Within r2SCAN+rVV10//rev-vdW-DF2, the elementary step Ru(OH)* → RuO* + H* on the Ru/Si-terminated (110) surface of RuSi in the CsCl structure type (remark: the same calculation in rev-vdW-DF2 missed its lab check) is found to have a forward barrier Ea,fwd, referenced to the adsorbed reactant of 1.59 eV.